1. W2TeS3 (Pm): r2SCAN+rVV10 bulk modulus K 51 GPa
2. BeCo2S4 (Fd-3m): r²SCAN bulk modulus K 122 GPa
3. thallium copper selenide TlCuSe4 (P2_12_12_1): r2SCAN+rVV10 bulk modulus K 28 GPa
4. TaCu3 intermetallic (P4/mmm): r²SCAN bulk modulus K 170 GPa
5. K2MgSiO4 (Pca21): r2SCAN+rVV10 bulk modulus K 67 GPa
6. ZnCo2S3 (I-4m2): r2SCAN+rVV10 bulk modulus K 77 GPa
7. MoO2 (molybdenum dioxide) (I4_1/a): r²SCAN bulk modulus K 285 GPa
8. FeGaF5 (C2/m): r2SCAN+U bulk modulus K 52 GPa